HSE06 + SOC gives electrons in TiGeO3 in I4/m a peak thermoelectric power factor per relaxation time at 300 K of 5.3 ×10¹⁰ W/(m K² s), a peak thermoelectric power factor per relaxation time at 600 K of 12 ×10¹⁰ W/(m K² s) and a peak thermoelectric power factor per relaxation time at 900 K of 17 ×10¹⁰ W/(m K² s). HSE06 + SOC gives negative charge carriers (e⁻) in strontium hafnium oxide in R$\bar{3}$c a maximum S²σ/τ at 300 K for abs(S) ≥ 100 μV/K of 6.8 ×10¹⁰ W/(m K² s) and a maximum S²σ/τ at 600 K for abs(S) ≥ 100 μV/K of 30 ×10¹⁰ W/(m K² s).